LAK on r2SCAN geometries run on amorphous In-Ga-Zn oxide (In:Ga:Zn = 1:1:2), In atom (neighbours O at 2.07, 2.11, 2.12, 2.14 and 2.53 Å; nearest metal Ga at 3.05 Å; 4.14 Å from the defect) at an O vacancy with one H 2.1 Å away (charge 0; as H on metal; the missing O was bonded to 1 In, 1 Ga and 2 Zn; the metals nearest to the vacant site are Zn at 1.6 Å, Zn at 1.9 Å, In at 2.2 Å, Ga at 3.0 Å and Ga at 3.5 Å) (remark: a learned potential made the glass; it may ionize in a larger cell; this form is never the stable one in HSE06) finished: s-like net spin within the atom's PAW radius = 0.003 electrons, n_p↑ − n_p↓ within the atomic PAW sphere = 0.001 electrons, d spin density integrated over the atom's PAW sphere = 0.000 electrons
r2SCAN on HSE06 geometries run on monoclinic ZrO2, Si–Si defect pair (Si(Zr)–Si(Zr)), charge +1, spin 1/2, about C1 symmetry, nucleus: O with 1 Si at 1.65 Å and 2 Zr at 2.18 to 2.72 Å, 2.13 Å from the atom with the most spin (remark: in a test radical the isotropic part was over 25% off the all-electron value) finished: isotropic hyperfine interaction with the oxygen-17 nucleus = -84.8 MHz, axial component of the ¹⁷O hyperfine tensor, (A∥ − A_iso)/2 = -57.9 MHz
r2SCAN+rVV10 run on zinc-blende ZnS(110) covered with one H2S per outermost Zn, of which one third are split into SH and H, reaction S-H* + Ti(NMe2)4 → S-Ti(NMe2)3* + HNMe2 (first ligand exchange), cell cross-section 1.22 nm² parallel to the surface (remark: the reference surface relaxed to a lower form) finished: Ti–S distance for the bond formed in the reaction, in the product = 2.45 Å
r2SCAN+rVV10//rev-vdW-DF2 run on HI adsorbed on Ru(0001) with a precoverage of 2.9 CH2CHCH2 nm⁻², 1.02 nm² of surface per periodic cell (remark: the same calculation in rev-vdW-DF2 missed its lab check on clean surfaces) finished: E_ad (negative = bound) = -0.92 eV
PBEsol on r2SCAN geometries run on metal-insulator-metal stack of monoclinic (010) HfO2 with (001) TiN electrodes, Al on Hf's site (3.3 Å into the monoclinic HfO2(010) from the electrode's outer plane; nearest its centre are Al at 0.0 Å, O at 1.8 Å and O at 1.8 Å) in a stack (remark: atoms' shifts narrowly missed their lab check; one small model of the interface; the stack has a lower, rebuilt form) finished: defect-induced Hf 4f BE shift in the initial-state approximation (one atom, 3.0 Å from the defect center) = -0.02 eV, defect-induced Hf 4f BE shift in the initial-state approximation (one atom, 3.3 Å from the defect center) = -0.06 eV, defect-induced Hf 4f BE shift in the initial-state approximation (one atom, 3.4 Å from the defect center) = -0.12 eV, defect-induced O 1s BE shift in the initial-state approximation (one atom, 3.4 Å from the defect center) = -0.31 eV, defect-induced N 1s BE shift in the initial-state approximation (one atom, 3.5 Å from the defect center) = -0.20 eV, defect-induced Ti 2p BE shift in the initial-state approximation (one atom, 3.5 Å from the defect center) = 0.09 eV
PBEsol run on TiN (#225), random distribution of B on the N sublattice, 2.9 defects per 100 lattice sites, i.e. 6% of the N sublattice finished: density ρ = 5.44 g cm⁻³, volume change relative to the perfect crystal with the same number of lattice sites (uncertainty at least 0.5 percentage points) = 0.9 %
r²SCAN run on antipolar orthorhombic (Pbca) Hf0.5Zr0.5O2 with La on 6.25% of the cation sites and Cl on 3.12% of the anion sites, stress-free, one quasi-random Hf15Zr15La2O62Cl2 cell (remark: not checked against measurements) finished: total energy difference with respect to the polar Pca2_1 polymorph = -15.5 meV per formula unit
r2SCAN ΔSCF on HSE06 geometries run on SiO2 on the polar faces of 4H-SiC, Si atom (bonded to 3 O at 1.62 to 1.67 Å and 1 Si at 2.49 Å; 1.3 Å from the defect's centre; 4.6 Å into the amorphous SiO2 from the interface at the C face (000-1) of 4H-SiC) at an O vacancy (charge 0; 4.3 Å into the amorphous SiO2 from the interface at the C face (000-1) of 4H-SiC) in a stack (remark: atoms' shifts narrowly missed their lab check; one small model of the interface; the frozen core made Si's shifts 12% too large in test molecules; includes this model's interface dipole) finished: ΔBE(Si 2p) vs. the interior average of defect-free 4H-SiC = 2.18 eV
r²SCAN run on PtAl (#198), freestanding 0.73 nm (100) film, film of 6 atomic layers, two mixed Al/Pt surfaces cut 0.92 Å above the underlying Al/Pt layer, top surface covered with an ordered oxygen adlayer of 4.2 atoms nm⁻² (remark: not checked against measurements) finished: surface binding energy per adsorbed O atom with respect to ½ O2 (negative if favourable, not ZPE-corrected) = -2.82 eV
r2SCAN+rVV10 run on O dangling bond (backed by two Hf) with Cl in place of the O near the interface of amorphous HfO2 on monolayer MoS2, d_int = 1.2 Å (in a-HfO2, from interface #2) (remark: one site in one model; not checked against measurements) finished: passivation reaction energy (negative if exothermic) exchanging atoms with Cl2 molecules and O2 molecules (Fermi level at mid-gap of monolayer MoS2) = 0.09 eV
RPBE at r2SCAN's lattice run on C (Fd-3m), Ge on C's site next to interstitial C, charge -2, Cs symmetry (remark: the defect has a further local mode, which wasn't calculated) finished: average distance between the defect C atom and 2 neighboring C atoms = 1.355 Å
RPBE//rev-vdW-DF2 run on N2 adsorbate on the Rh(111) slab with a pre-existing adlayer of 1.9 Cp rings/nm², 1.57 nm² of surface per periodic cell (remark: the same calculation in rev-vdW-DF2 missed its lab check on clean surfaces; the clean surface's cell may differ in width) finished: ΔΔE_ads vs. clean surface (positive = weaker binding) = 0.07 eV